Computed values

Formula & Symmetry & Functional & Remark & Bulk elastic modulus [GPa] \\
\hline
MnCo2Fe3 & P-3m1 & PET-OMat-S (machine-learned potential) & - & 205 \\
Cd2Hg3S2Te3 & R3m & SevenNet-0 (machine-learned potential) & - & 36 \\
tetragonal AuAgIn$_{4}$ & P4/mmm & DFT (PBEsol) & - & 62 \\
tetragonal Y$_{3}$ScAl$_{4}$ & P4/mmm & DFT (PBEsol) & - & 70 \\
Ta4V4GaGe3 & P2/m & PET-OMat-S (machine-learned potential) & - & 184 \\
rhombohedral In$_{6}$GaAs$_{7}$ & R3m & PET-OMat-S (machine-learned potential) & - & 49 \\
tetragonal MnFe$_{6}$PtNi$_{8}$ & I4mm & SevenNet-0 (machine-learned potential) & - & 155 \\
tetragonal Zr$_{2}$Ti$_{2}$PdAu & I$\bar{4}$m2 & r2SCAN meta-GGA & - & 134 \\
monoclinic W$_{3}$TaNb$_{2}$Pt$_{6}$ & C2/m & PET-OMat-S (machine-learned potential) & - & 254 \\
monoclinic ordered In$_{0.5}$Al$_{0.5}$Se & Cc & DFT (PBEsol) & - & 27 \\
Lu2Hf4C3N3 & P2/m & SevenNet-l3i5 (machine-learned potential) & - & 213 \\
Hg3ZnSe4 & I-42m & r2SCAN meta-GGA & - & 53 \\
Hf3ZrN4 & P63/mmc & SevenNet-0 (machine-learned potential) & - & 271 \\
rhombohedral Co$_{2}$Ni$_{4}$Al$_{9}$ & R3 & MEAM (force field) & - & 118 \\
cubic Rb$_{2}$LiLuCl$_{6}$ & Fm$\bar{3}$m & DFT (PBEsol) & - & 24 \\
cubic Rb$_{2}$AgRhCl$_{6}$ & Fm$\bar{3}$m & PET-OMat-S (machine-learned potential) & - & 31 \\
Y5AuTe4 & I4/m & PET-OMAD-S (machine-learned potential) & - & 61 \\
tetragonal RhAg$_{2}$Zn$_{3}$ & P4/mmm & r2SCAN meta-GGA & - & 121 \\
RaCd2P2 & I4/mmm & DFT (PBEsol) & - & 52 \\
monoclinic ordered KAlSe$_{0.5}$S$_{0.5}$Te & C2 & DFT (PBEsol) & - & 24 \\
AgZn2TlS4 & I-42m & MACE-MPA-0 (machine-learned potential) & - & 55 \\
Ba2LaTaO6 & C2/m & HSE06 hybrid DFT & - & 133 \\
orthorhombic BaSr$_{2}$FeO$_{5}$ & Immm & DFT (PBEsol) & doubtful & 112 \\
trigonal ZrGe$_{2}$O$_{6}$ & P$\bar{3}$1m & rigid-ion Morse (force field) & - & 266 \\
rhombohedral ordered Mg$_{0.25}$Hg$_{0.5}$Zn$_{0.25}$S & R3m & DFT (PBEsol) & - & 62 \\
Sc6Te3SeS2 & C2/m & PET-OMat-S (machine-learned potential) & - & 74 \\
Cd4ZnS5 & I-4 & DFT (PBEsol) & - & 64 \\
tetragonal MoRh$_{6}$Ga & P4/mmm & DFT (PBEsol) & - & 274 \\
rhombohedral Rb$_{2}$InBiBr$_{6}$ & R3 & PET-MAD-S 1.6 (machine-learned potential) & - & 14 \\
Ba2FeNbO6 & Fm-3m & CHGNet 0.3.0 (machine-learned potential) & not the ground state & 130 \\
tetragonal MgMnSi & P4/nmm & DFT (PBEsol) & - & 101 \\
orthorhombic CaPtAl$_{3}$ & Fmm2 & PET-OMAD-S (machine-learned potential) & - & 78 \\